| crystal | system | theory | remark | result |
|---|---|---|---|---|
| an extra Ca atom in hydrogenated amorphous carbon (a-C:H) with 36% H | charge +1, mean over cells | r2SCAN meta-GGA | the glass is a bond-switching model | Bader charge on the calcium (Ca) atom at the migration transition state 1.30 e; total magnetisation at the diffusion saddle point 1 Bohr magnetons; first-neighbor distance of Ca at the saddle point for migration 2.10 angstrom; E_strain(TS) of the amorphous host, migration -0.24 eV |
| bare Cu(111) | As atom (bonded to 3 Cl, and to Cu of the surface) of intact adsorbed AsCl3, coverage 1.14 per nm² | PBEsol ΔSCF on r2SCAN+rVV10 geometries | not checked against measurements; at best metastable, as a reacted form is lower | As 3d5/2 CLS relative to As coordinated to 3 Cl in an isolated AsCl3 molecule, with the pre-adsorption surface work function added -3.33 eV |
| Si-terminated IrSi(011) with subsurface interstitial H | axes b < a < c, 1.3 H atoms/nm², most stable site up to 2.15 Å deep | r2SCAN+rVV10 on rescaled rev-vdW-DF2 geometries | the same calculation in rev-vdW-DF2 missed its lab check on pure metals | H solution energy relative to half a gas-phase H2 molecule (negative if exothermic) 0.65 eV; energy difference ΔE with respect to H at the surface adsorption site 1.17 eV |
| α-cristobalite SiO2(101) with 4.9 single silanols per nm² | reaction O-H* + Ir(EtCp)(cod) → O-Ir(cod)* + EtCpH (first ligand exchange; cod = 1,5-cyclooctadiene), 1.63 nm² cell | HSE06-D3(BJ)//r2SCAN+rVV10 | not checked against measurements | ΔE_ads before reaction (negative if bound) -1.04 eV; overall reaction energy, from separated reactants to separated products 1.50 eV; overall reaction energy at the best site found, separated reactants to separated products 0.82 eV; energy change from separated reactants to products still adsorbed on the surface 0.05 eV; product desorption energy 1.45 eV |
| oxygen interstitial near the heterointerface of an amorphous Al2O3 film on amorphous InGaZn4O7 | 2.3 Å into the amorphous Al2O3 from interface 2, bonded to 3 Al at charge 0, bonded to 3 Al at charge -2, Fermi level at the VBM of amorphous InGaZn4O7, against O2 molecules | r2SCAN meta-GGA | one site in one model; the defect moves or rebonds away from this site; not checked against measurements | defect formation energy in charge state 0 0.52 eV |
| vapor-phase Mo(O2CH)2 splitting into neutral Mo(O2CH) and O2CH fragments | - | CCSD(T)//ωB97X-D3(BJ) | not checked against measurements | bond strength (BDE, 0 K) 5.68 eV |
| substitutional F on the O site in amorphous Ga-Zn-O (Ga:Zn = 1:5) | charge -1, as a fluoride ion, with two electrons trapped near it, with F bonded to Zn at 1.95 Å, Zn at 1.98 Å | r2SCAN meta-GGA | a learned potential made the glass; the ion has left its site, so it's more like an interstitial near a neutral vacancy | highest harmonic wavenumber of the defect with the host atoms frozen 433 cm-1; Bader charge of that F -0.79 e |
| interstitial Pb in amorphous SiO2 | Fermi level at mid-gap | r2SCAN meta-GGA | not checked against measurements; a learned potential made the glass | q of the most stable charge state 1 e |